layered hexagonal (held flat) GaN with Sc on 25% of the cation sites (clamped to the wurtzite phase's (0001) plane at -1% biaxial strain, one quasi-random Ga36Sc12N48 cell) was studied in r²SCAN+rVV10 (remark: not checked against measurements), where its energy relative to the wurtzite film equals 444.5 meV per formula unit.
Within r2SCAN meta-GGA, a Zn atom (bonded to 4 O; 3.49 Å from the defect) at an O vacancy (charge 0; the missing O was bonded to 1 In, 1 Ga and 1 Zn; nearest metals Zn at 1.5 Å, Ga at 1.7 Å, In at 2.1 Å, Ga at 2.9 Å and Zn at 3.5 Å) in amorphous In-Ga-Zn oxide (In:Ga:Zn = 2:1:1) (remark: not checked against measurements; a learned potential made the glass; with the core hole its sign may differ) is found to have an initial-state Zn 1s binding-energy shift (relative to its element's mean in the defect-free film) of 0.05 eV and an initial-state Zn 1s binding-energy shift (relative to the same atom without the defect) of -0.03 eV.
rutile TiO2 ((101) film clamped to the lattice of WO2, space group P1, the ideal rutile cell's axes, single domain at 0 K and fixed strain) was studied in DFT-LDA (remark: the same calculation in r2SCAN+rVV10 missed its lab check; r2SCAN+rVV10 missed a lab check of how strain shifts anatase's soft mode; undoped rutile TiO2 comes out much too soft), where its polarization induced by 1 MV/cm (normal to the film, in the softer sense) equals 10.00 μC/cm² and its energy density stored at 1 MV/cm (normal to the film, in the softer sense) equals 5.03 J/cm³.
Within HSE06 hybrid DFT, gadolinium at the zinc position in tetragonal SnZn2O4 [P4122, no. 91] (on the 4c site with 4 O neighbours at a mean 1.99 Å, with the pure elements as reservoirs) (remark: the guest's 4f shell is frozen; not checked against measurements) is found to have a formation energy with Fermi level in mid gap of -5.09 eV, a most stable charge with Fermi level in mid gap of 1 e and a formation energy with Fermi level at valence band top (charge +1) of -6.76 eV.
BaPd5 [P6/mmm] (r2SCAN structure) was studied in LAK + Boltzmann transport with a constant mean free path (remark: not checked against measurements), where its transverse orbital magnetoresistance Δρ/ρ (averaged over three axes, with field times mean free path at 100 T nm) equals 2.2 %, its transverse orbital magnetoresistance Δρ/ρ (averaged over three axes, with field times mean free path at 1000 T nm) equals 43 %, its longitudinal orbital magnetoresistance Δρ/ρ (averaged over three axes, with field times mean free path at 100 T nm) equals 1.1 % and its longitudinal orbital magnetoresistance Δρ/ρ (averaged over three axes, with field times mean free path at 1000 T nm) equals 16 %.
Within DFT (PBEsol), randomly placed interstitial H atoms in Al [Fm-3m] (12.0 per 100 lattice sites) is found to have a shortest distance from H to the nearest H of 1.93 Å, a shortest distance from H to the nearest Al of 1.81 Å and a shortest distance from Al to the nearest Al of 2.68 Å.
Within HSE06 on r²SCAN geometries, a Ga atom (with a share of the trapped electrons; neighbours O at 1.81, 1.83 and 1.96 Å; nearest metal Ga at 2.60 Å; 1.56 Å from the defect) at an O vacancy (charge 0; the missing O was bonded to 2 Ga and 1 Zn; nearest metals Ga at 1.6 Å, Ga at 1.6 Å, Zn at 2.0 Å, Zn at 3.8 Å and In at 3.8 Å) in amorphous InGaZnO4 (remark: such values missed their lab check; a learned potential made the glass) is found to have a quadrupole coupling C_Q of ⁷¹Ga of 26.3 MHz and a field-gradient asymmetry η of 0.33.
Within scalar-relativistic LDA, an isolated neutral Ba–Tl atom pair (lowest electronic state found, spin-unrestricted) (remark: unlike r2SCAN's) is found to have a net number of unpaired spins (1 Å apart) of 3 and a net number of unpaired spins (2.2 Å apart) of 1.
Within ωB97M-V/SMD//B3LYP-D4, H3PO4-mediated Si–N bond scission in the SiCN model cluster Si(NH2)3-NHSi(CH3)3 in water (3 further explicit waters, etchant at 1 mol/L, associative path) (remark: this method missed its lab check) is found to have a Gibbs energy of the reactant complex relative to the separated reactants (25 °C) of -21.2 kJ/mol, a Gibbs energy of the first transition state relative to the separated reactants (Si-O forms, 25 °C) of 1.2 kJ/mol, a Gibbs energy of the first intermediate relative to the separated reactants (adduct, 25 °C) of -7.2 kJ/mol, a Gibbs energy of the second intermediate relative to the separated reactants (adduct, 25 °C) of -44.3 kJ/mol, a Gibbs energy of the third intermediate relative to the separated reactants (adduct, 25 °C) of -56.6 kJ/mol and a Gibbs energy of the fourth transition state relative to the separated reactants (H transfer, 25 °C) of -50.6 kJ/mol.
The reaction Ta-N + H2O → Ta-OH + H-N of one molecule with one Ta-N bond in amorphous Ta3N5 (at one 2.09 Å bond picked as typical, with the attacked Ta bonded to 5 N, and the leaving N to 4 Ta at angles of 97°, 99° and 148° to the bond, with the molecule beside it, before it reacts) was studied in r²SCAN+rVV10 (remark: a learned potential made the glass; other bonds change too), where its Bader charge of the attacked Ta equals 2.61 e, its Bader charge of the leaving N equals -1.59 e, its Bader charge of the molecule's O equals -1.31 e and its Bader charge of the transferred H equals 0.64 e.
Within rev-vdW-DF2//r²SCAN+rVV10, the etch step (*Ge)2(*SiF)GeF + F2(g) → (*Ge)(*SiF)GeF2 + *GeF (F2 breaking the Ge-Ge back bond) on Si0.5Ge0.5(100) (2×1) reconstruction with one F on each atom of the dimers (1.22 nm² cell) (remark: not checked against measurements; one random arrangement of the alloy) is found to have an adsorption energy before reaction (negative if bound) of -0.15 eV and a reaction energy (from the separated reactants to the product) of -5.52 eV.
interfacial B in the Ru(0001)/N-TiN(111) coincidence interface (N-terminated TiN) (one solute atom per 1.01 nm², matched at 16:13 surface cells, rotated by 13.9°, TiN strained by 0.3% and 0.3%) was studied in r2SCAN meta-GGA (remark: this method missed its lab check; an idealized interface, with no sites tried inside the TiN), where its Rice-Wang change in the work of separation per solute atom (negative if embrittling) (solute on the Ru fracture surface) equals -0.46 eV and its change in the work of separation per area (solute on the Ru fracture surface) equals -0.07 J/m².